Crystal; Symmetry; Case; Functional; Result
rhombohedral Ga6PAs5; R3; neutral phosphorus on the gallium site (P(Ga)) (site 1 of 4), 24-site supercell; DFT-PBEsol; calculated energy gap between occupied and unoccupied states 0.000 eV
LiCaSb; Pnma; Mg substituting for Li, 1 in 8; DFT-HSE06; calculated energy gap between occupied and unoccupied states 0.000 eV
monoclinic SiSe2; P21/c; antimony dopant on a selenium site (Sb(Se)) (site 2 of 4), 1/16 substitution; HSE06+D3(BJ); "calculated energy gap between occupied and unoccupied states 1.102 eV; net spin magnetization integrated over the cell 1 μB; maximum atom-resolved spin moment 0.327 μB"
Ag2ZnSnS4; I-42m; -; DFT (LDA); calculated energy gap between occupied and unoccupied states 0.140 eV
orthorhombic Ta2O5; Cmmm; palladium dopant on a tantalum site (Pd(Ta)), doped with 8.33% palladium; DFT-r2SCAN; calculated energy gap between occupied and unoccupied states 0.000 eV
MgHfN2; I41/amd; Au substituting for Mg, 1 in 8; MGGAC; calculated energy gap between occupied and unoccupied states 0.000 eV
trigonal GaIn5P5As; P3m1; neutral missing indium atom (v(In)) (site 3 of 5), 48-site supercell; PBEsol+D3(BJ); calculated energy gap between occupied and unoccupied states 0.000 eV
monoclinic In8P5As3; Cm; gallium dopant on an indium site (Ga(In)) (site 4 of 6), doped with 12.5% gallium; DFT (LDA); calculated energy gap between occupied and unoccupied states 0.048 eV
stannite ZnCu2GeSe4; -; -; MN15; calculated energy gap between occupied and unoccupied states 2.401 eV
monoclinic AuNaS2O8; P21/c; neutral sulfur self-interstitial (S(i)), 48-site supercell; PBEsol0; calculated energy gap between occupied and unoccupied states 2.654 eV
trigonal Cd2KCsP2; P-3m1; neutral missing phosphorus atom (v(P)), 24-site supercell; DFT-HSE06; calculated energy gap between occupied and unoccupied states 0.000 eV
trigonal TlPd2Se3; P-3m1; cadmium dopant on a thallium site (Cd(Tl)), 1/6 substitution; BEEF-vdW; calculated energy gap between occupied and unoccupied states 0.000 eV
monoclinic NiMgP2O7; C2; -; PBEsol+SOC; calculated energy gap between occupied and unoccupied states 1.240 eV
tetragonal HgCd2Se3; I-4m2; chlorine dopant on a selenium site (Cl(Se)) (next to 4 Cd), 1/15 substitution; vdW-DF-cx; calculated energy gap between occupied and unoccupied states 0.000 eV
monoclinic AgFeKF6; C2; neutral missing fluorine atom (v(F)) (site 1 of 3), 27-site supercell; DFT-HSE06; "calculated energy gap between occupied and unoccupied states 1.958 eV; net spin magnetization integrated over the cell 13 μB; maximum atom-resolved spin moment 4.212 μB"
beta′-MoO3; -; phosphorus dopant on a molybdenum site (P(Mo)) (4-fold site), 1/8 substitution; DFT-HSE06; "calculated energy gap between occupied and unoccupied states 1.726 eV; net spin magnetization integrated over the cell 1 μB; maximum atom-resolved spin moment 0.581 μB"